Computed values

Compound, Symmetry, Theory, Density of states within about 0.2 eV of the Fermi level [states/eV per atom], Mean Fermi velocity [10⁵ m/s]
AlB2-type tungsten diboride, "P6/mmm, No. 191", SCAN, 0.457, 7.582